Formula & Symmetry & Functional & Result & expt. \\
\hline
rhombohedral Ba$_{4}$Pd$_{3}$NbO$_{12}$ & R-3m & DFT (r2SCAN) & ρ$_{calc}$ 6.78 g cm⁻³ & - \\
La2Ni4GaP3 & P-4m2 & DFT (r2SCAN) & Drude plasma energy ħΩ_p 3.86 eV; RMS Fermi velocity 4.25 ×10⁵ m/s; bulk resistivity × electron mean free path 14.8 ×10⁻¹⁶ Ω m²; plasma frequency along the direction where it is lowest 2.88 eV; ω$_{p}$,max 4.27 eV; electrical resistivity times electron mean free path (ρ·λ) for transport along the best axis 12.0 ×10⁻¹⁶ Ω m² & - \\
FrKPo2 & P-6m2 & r2SCAN+rVV10 & conduction-band density-of-states effective mass 0.38 mₑ; CB effective density of states at 300 K 5.9e+18 cm⁻³; energy separation to the next conduction band 2.52 eV; hole effective mass m$_{p}$* 1.6 mₑ; hole DOS mass m$_{dh}$ 4.9 mₑ; effective density of states in the valence band at 300 K 2.7e+20 cm⁻³ & - \\
cubic Rb$_{2}$B$_{12}$H$_{12}$ & Fm-3 & DFT (r2SCAN) & number of 4p electrons per rubidium atom in filled states 6.0; centre of gravity of the occupied Rb 4p states with respect to the top of the valence band -8.55 eV; number of 2p electrons per boron atom in filled states 2.4; centre of gravity of the occupied B 2p states with respect to the top of the valence band -2.13 eV; number of 1s electrons per hydrogen atom in filled states 1.0; centre of gravity of the occupied H 1s states with respect to the top of the valence band -2.32 eV & - \\
monoclinic CsNaVCl$_{6}$ & C2 & r2SCAN+U+rVV10 & computed energy band gap 1.09 eV & - \\
tetragonal Ni$_{3}$Pt & P4/mmm & DFT (r2SCAN) & average QTAIM charge of Ni 0.13 e; average QTAIM charge of Pt -0.40 e & - \\
RbTl4Br2Cl3 & Immm & hybrid DFT (HSE06) & computed energy band gap 3.31 eV & - \\
trigonal Ca$_{3}$Be$_{2}$TiSi$_{2}$As$_{6}$O$_{20}$ & P-3c1 & hybrid DFT (HSE06) & computed E$_{g}$ (direct) 3.97 eV; computed band gap in the presence of spin-orbit coupling 3.96 eV & - \\
tetragonal CeRuSiH & P4/nmm & DFT (r2SCAN) & V$_{zz}$ at the Ru nucleus 9.04 ×10²¹ V/m²; Ru quadrupolar asymmetry parameter η$_{Q}$ 0.01; size of the Ru NMR quadrupolar coupling C$_{Q}$ 101 MHz; frequency of the uppermost Ru NQR line 30.2 MHz; V$_{zz}$ at the Si nucleus 1.86 ×10²¹ V/m²; Si quadrupolar asymmetry parameter η$_{Q}$ 0.01 & - \\
FeTiSbO6 & P-31c & r2SCAN+U & Fe spin moment magnitude (with SOC) 4.10 Bohr magnetons & - \\
cubic V$_{3}$Ga$_{2}$N & P4$_{1}$32 & DFT (r2SCAN) & G 122 GPa; Young's modulus (Y) 309 GPa; Poisson's ratio σ 0.26; ρ$_{calc}$ 7.22 g cm⁻³; incompressibility K 215 GPa; A$_{U}$ 0.01 & density 7.01 g/cm³ (cubic, calculated from lattice parameter) \\
orthorhombic Sr$_{2}$Y$_{2}$Cu$_{2}$O$_{7}$ & Ima2 & r2SCAN+U & average volume of strontium atoms by Bader partitioning 16.5 Å3; average volume of yttrium atoms by Bader partitioning 13.2 Å3; average volume of copper atoms by Bader partitioning 9.4 Å3; average volume of oxygen atoms by Bader partitioning 14.0 Å3 & - \\
triclinic NbBr$_{3}$ & P-1 & hybrid DFT (HSE06) & computed energy band gap 1.12 eV & - \\
BaV2As2 & I4/mmm & DFT (r2SCAN) & Curie-Weiss temperature θ$_{CW}$ -893 K & - \\
tetragonal Fe$_{2}$CoPdN & P4/mmm & DFT (r2SCAN) & Fe 3d PDOS at E$_{F}$ (states/eV/Fe atom) 0.78; Co 3d PDOS at E$_{F}$ (states/eV/Co atom) 0.54; Pd 4d PDOS at E$_{F}$ (states/eV/Pd atom) 0.22; N 2p PDOS at E$_{F}$ (states/eV/N atom) 0.15 & - \\
orthorhombic Cs$_{2}$OsCl$_{2}$F$_{4}$ & Fmmm & hybrid DFT (HSE06) & computed E$_{g}$ (direct) 2.03 eV & - \\